First-principles data

Compound	Symmetry	Method	Mean atomic volume [Å3/atom]
Cl₆RbSb	C2/c	r²SCAN+rVV10	27